Calculated properties

compound & symmetry & method & remark & E_f [eV per atom] \\
\hline
monoclinic AlPSe3 & C2/m, No. 12 & r²SCAN+rVV10 & - & -0.4 \\
Rb3MnCl7 & P4/mbm & r²SCAN+U+rVV10 & - & -1.7 \\
tetragonal CuIr3Hf4 & I4/mmm, No. 139 & r2SCAN meta-GGA & - & -0.8 \\
tetragonal CuLi2I4 & P-42m, No. 111 & r²SCAN+rVV10 & - & -0.8 \\
cubic Zn2Sc6CO & Fm-3m, No. 225 & r2SCAN meta-GGA & - & -1.1 \\
orthorhombic Al9Ag2Sr3 & Immm, No. 71 & r2SCAN meta-GGA & - & -0.2 \\
ScFePd4Ga2 & P4/mmm & r2SCAN meta-GGA & - & -0.6 \\
hexagonal RuLa & P63/mmc, No. 194 & r2SCAN meta-GGA & - & -0.2 \\
cubic RhBaCsH6 & F-43m, No. 216 & r2SCAN meta-GGA & - & -0.5 \\
C30H24N4 & P-1 & r²SCAN+rVV10 & - & 0.0 \\
Hf5Cu3 & P4/mmm & r2SCAN meta-GGA & - & -0.1 \\
tetragonal PdMoTi6 & I4/mmm, No. 139 & r2SCAN meta-GGA & - & -0.2 \\
rhombohedral InPtRh2Sc4 & R-3m, No. 166 & r2SCAN meta-GGA & - & -0.9 \\
trigonal CaSrBaBr6 & P-31c, No. 163 & r²SCAN+rVV10 & - & -2.4 \\
tetragonal PtTl2I4 & P4/mmm, No. 123 & r²SCAN+rVV10 & - & -0.5 \\
monoclinic Pd2Mg2Si & C2/c, No. 15 & r2SCAN meta-GGA & - & -0.6 \\
orthorhombic CoSc3As2 & Pnma, No. 62 & r2SCAN meta-GGA & - & -1.1 \\
Ca4ZnIn3 & P4/mmm & r2SCAN meta-GGA & - & -0.5 \\
C10H10CdCl4N2 & C2/c & r²SCAN+rVV10 & - & -0.3 \\
triclinic Mn8O13F3 & P1, No. 1 & r²SCAN+U & - & -2.0 \\
monoclinic IrCuTe4 & C2/m, No. 12 & r²SCAN+rVV10 & - & -0.2 \\
CsRb2H3 & P-3m1 & r²SCAN+rVV10 & - & -0.3 \\
tetragonal FeMn2MgC & P4/mmm, No. 123 & r2SCAN meta-GGA & - & 0.0 \\
orthorhombic Ra4CaCu2O9C & Amm2, No. 38 & r2SCAN meta-GGA & Its Cu is formally divalent, but has no moment here. Opposed spins weren't tried, and may lie lower and have a far wider gap, so this state and its values may be false & -2.2 \\